First-principles data

- Mo2SeS3 [P3m1], +1.6% biaxial strain in the (0001) plane, other dimensions held: rev-vdW-DF2 hole effective mass (harmonic mean over directions) 0.785 m_e, strain energy E_s 7.034 meV/atom, average of the two in-plane principal stresses (tension taken as positive) 3.936 GPa